DFT results

At the r²SCAN with HSE06 band edges level, Ni incorporated on the In sublattice in ordered In0.5Al0.5P in P-4m2 (with the pure elements as reservoirs) (remark: not checked against measurements) shows a formation energy with the Fermi level at midgap of 1.37 eV and a thermodynamically stable charge state at EF = E_VBM + Eg/2 of -1 e. At the rev-vdW-DF2 with HSE06 band edges level, Cd incorporated on the Dy sublattice in C-type dysprosia (on the 8a site with 6 O neighbours at a mean 2.28 Å, with the pure elements as reservoirs) (remark: the guest's 4f shell is frozen; not checked against measurements) shows a formation energy with the Fermi level at midgap of 6.50 eV and a thermodynamically stable charge state at EF = E_VBM + Eg/2 of -1 e. At the r²SCAN with HSE06 band edges level, Pd incorporated on the Al sublattice in ordered Ga0.75Al0.25P in P-43m (an ordered alloy, with the pure elements as reservoirs) (remark: not checked against measurements) shows a formation energy with the Fermi level at midgap of 2.46 eV and a thermodynamically stable charge state at EF = E_VBM + Eg/2 of -1 e. At the DFT-HSE06 level, the Li interstitial in Al7BN8 in Cm (an ordered alloy, with the pure elements as reservoirs) (remark: a lower state may be missing; not checked against measurements) shows a formation energy with the Fermi level at midgap of 0.60 eV, a thermodynamically stable charge state at EF = E_VBM + Eg/2 of 1 e, a defect formation energy of the +1 charge state for EF at the valence band edge of -1.92 eV and a defect formation energy of the 0 charge state for EF at the valence band edge of 1.96 eV. At the DFT-HSE06 level, Ba incorporated on the B sublattice in cubic boron arsenide (with the pure elements as reservoirs) (remark: not checked against measurements) shows a formation energy with the Fermi level at midgap of 7.31 eV, a thermodynamically stable charge state at EF = E_VBM + Eg/2 of 0.00 e, a defect formation energy of the 0 charge state for EF at the valence band edge of 7.31 eV and a defect formation energy of the -1 charge state for EF at the valence band edge of 8.29 eV. According to rev-vdW-DF2 with HSE06 band edges, Y incorporated on the Al sublattice in ordered Ga0.5Al0.5Sb in P-4m2 (an ordered alloy, with the pure elements as reservoirs) (remark: not checked against measurements) has a formation energy with the Fermi level at midgap of 0.28 eV and a thermodynamically stable charge state at EF = E_VBM + Eg/2 of 0.00 e. According to DFT-HSE06, Nb on As's site in As2Se3 in C2/m (on the 4i site with 6 Se neighbours at a mean 2.68 Å, with the pure elements as reservoirs) (remark: a hybrid suits this metal reservoir poorly; not checked against measurements) has a formation energy with the Fermi level at midgap of -2.13 eV, a thermodynamically stable charge state at EF = E_VBM + Eg/2 of 2 e, a defect formation energy of the +2 charge state for EF at the valence band edge of -3.15 eV, a defect formation energy of the +1 charge state for EF at the valence band edge of -2.54 eV, a defect formation energy of the 0 charge state for EF at the valence band edge of -1.80 eV and a defect formation energy of the -1 charge state for EF at the valence band edge of -1.01 eV. At the r²SCAN with HSE06 band edges level, Hf incorporated on the Al sublattice in ordered In0.25Al0.75As in P-43m (an ordered alloy, with the pure elements as reservoirs) (remark: not checked against measurements) shows a formation energy with the Fermi level at midgap of 0.73 eV and a thermodynamically stable charge state at EF = E_VBM + Eg/2 of 1 e. At the DFT-HSE06 level, Zr incorporated on the Ga sublattice in ordered Ga0.25Al0.75P in P-43m (an ordered alloy, with the pure elements as reservoirs) (remark: a hybrid suits this metal reservoir poorly; not checked against measurements) shows a formation energy with the Fermi level at midgap of 0.33 eV, a thermodynamically stable charge state at EF = E_VBM + Eg/2 of 1 e, a defect formation energy of the +1 charge state for EF at the valence band edge of -0.83 eV and a defect formation energy of the 0 charge state for EF at the valence band edge of 0.85 eV. According to r²SCAN with HSE06 band edges, Ba incorporated on the In sublattice in ordered In0.25Al0.75P in P-43m (an ordered alloy, with the pure elements as reservoirs) (remark: not converged with the cell's size; not checked against measurements) has a formation energy with the Fermi level at midgap of 1.77 eV and a thermodynamically stable charge state at EF = E_VBM + Eg/2 of -1 e. At the DFT-HSE06 level, Sb on As's site in Ga7AlAs8 in F-43m (an ordered alloy, on the 16e site with 4 Ga neighbours at a mean 2.46 Å, with the pure elements as reservoirs) (remark: not checked against measurements) shows a formation energy with the Fermi level at midgap of 0.68 eV, a thermodynamically stable charge state at EF = E_VBM + Eg/2 of 0.00 e and a defect formation energy of the 0 charge state for EF at the valence band edge of 0.68 eV. At the rev-vdW-DF2 with HSE06 band edges level, B incorporated on the Se sublattice in rhombohedral bismuth(III) selenide in R-3m (on the 3a site with 6 Bi neighbours at a mean 3.07 Å, with the pure elements as reservoirs) (remark: not checked against measurements) shows a formation energy with the Fermi level at midgap of 3.02 eV and a thermodynamically stable charge state at EF = E_VBM + Eg/2 of 3 e. According to DFT-HSE06, Sb incorporated on the Mg sublattice in ordered Mg0.5Zn0.5Se in P-4m2 (an ordered alloy, with the pure elements as reservoirs) (remark: not checked against measurements) has a formation energy with the Fermi level at midgap of 3.82 eV, a thermodynamically stable charge state at EF = E_VBM + Eg/2 of 1 e, a defect formation energy of the +3 charge state for EF at the valence band edge of 1.52 eV, a defect formation energy of the +2 charge state for EF at the valence band edge of 1.68 eV, a defect formation energy of the +1 charge state for EF at the valence band edge of 2.35 eV and a defect formation energy of the 0 charge state for EF at the valence band edge of 4.45 eV. According to DFT-HSE06, Re incorporated on the Ge sublattice in ordered GeSe0.75S0.25 in P-1 (an ordered alloy, on the 2i site with 1 S + 2 Se neighbours at a mean 2.53 Å, with the pure elements as reservoirs) (remark: a hybrid suits this metal reservoir poorly; not checked against measurements) has a formation energy with the Fermi level at midgap of 1.61 eV, a thermodynamically stable charge state at EF = E_VBM + Eg/2 of -1 e, a defect formation energy of the +1 charge state for EF at the valence band edge of 1.43 eV, a defect formation energy of the 0 charge state for EF at the valence band edge of 1.70 eV and a defect formation energy of the -1 charge state for EF at the valence band edge of 2.35 eV. At the rev-vdW-DF2 with HSE06 band edges level, Mo on Pb's site in galena (PbS) in Fm-3m (with the pure elements as reservoirs) (remark: not checked against measurements) shows a formation energy with the Fermi level at midgap of 1.51 eV and a thermodynamically stable charge state at EF = E_VBM + Eg/2 of 1 e. According to DFT-HSE06, Bi incorporated on the As sublattice in luzonite Ga0.75Al0.25As (an ordered alloy, with the pure elements as reservoirs) (remark: not checked against measurements) has a formation energy with the Fermi level at midgap of 1.41 eV, a thermodynamically stable charge state at EF = E_VBM + Eg/2 of 0.00 e and a defect formation energy of the 0 charge state for EF at the valence band edge of 1.41 eV.